First-principles data

* BN in Fmm2, neutral V_N, supercell size: 24 atoms, chemical potential limit: N-rich: DFT-LDA (remark: doubtful: it includes the strain energy of another functional's geometry) defect formation energy 8.45 eV
* NbWSe4 in P-6m2, neutral Se-on-W antisite, under -2.4% of biaxial strain in the (0001) plane, 24-atom cell, from the pure elements: PET-OMat-S (machine-learned potential) (remark: doubtful: it includes the strain energy of another functional's geometry) defect formation energy 4.59 eV
* GaTa4Se8 in F-43m, neutral Ga-on-Se antisite (3-fold site), 26-atom cell, from the pure elements: LAK (remark: doubtful: it includes the strain energy of another functional's geometry) defect formation energy 2.71 eV
* Ga₃P₂As in Imm2, neutral V_Ga (next to 1 As and 3 P), 30 atoms per supercell, pure elements as reference: MACE-MPA-0 (machine-learned potential) defect formation energy 2.68 eV
* WMo₂S₂Se₄, neutral V_Mo (next to 6 Se) in a sheet, 27 atoms per supercell, pure elements as reference: DFT-LDA (remark: doubtful: it includes the strain energy of another functional's geometry) defect formation energy 5.89 eV
* SrMn₂As₂ in P3̄m1, neutral V_Mn, 30 atoms per supercell, pure elements as reference: GGA-PBEsol (remark: not the ground state) defect formation energy 0.63 eV
* ordered Ga₀.₅AlIn₀.₅O₃ in R3, neutral Ga_Al (site 2 of 2), 40 atoms per supercell, pure elements as reference: DFT-LDA (remark: doubtful: it includes the strain energy of another functional's geometry) defect formation energy 2.86 eV
* C-type Gd₂O₃, neutral Oᵢ, supercell size: 40 atoms, chemical potential limit: Gd-rich: PET-OMat-S+D3(BJ) (machine-learned potential) defect formation energy 5.84 eV
* SnZrGe2Si2N8 in Pm, neutral Zr-on-Si antisite (site 2 of 2), 28-atom cell, from the pure elements: PET-OMat-S (machine-learned potential) defect formation energy 0.13 eV
* 2H-CuInO₂, neutral Hᵢ, 32 atoms per supercell, pure elements as reference: GGA-PBEsol defect formation energy 0.53 eV
* WVS4 in Amm2, neutral S vacancy (next to 3 V), under -3% of biaxial strain in the (10-10) plane, 24-atom cell, from the pure elements: PBE+D3(BJ) defect formation energy 2.09 eV
* SiS2-type BeBr₂, neutral Beᵢ, supercell size: 30 atoms, chemical potential limit: Be-rich: r²SCAN+D3(BJ) defect formation energy 2.64 eV
* NbPt2Si3 in Pmc21, neutral Si vacancy (next to 4 Nb and 2 Pt), 24-atom cell, from the pure elements: r2SCAN meta-GGA defect formation energy 2.74 eV
* TiIrSi₂ in P2₁/m, neutral Ti_Ir, 32 atoms per supercell, pure elements as reference: GGA-PBEsol defect formation energy 0.77 eV
* ordered Mg₀.₂₅Cd₀.₅Zn₀.₂₅S in P3m1, neutral V_S (next to 1 Mg and 3 Zn), 32 atoms per supercell, pure elements as reference: GGA-PBEsol defect formation energy 3.88 eV
* Al3NP2 in C222, neutral Cu interstitial, 24-atom cell, from the pure elements: r2SCAN meta-GGA (remark: doubtful: it includes the strain energy of another functional's geometry) defect formation energy 1.16 eV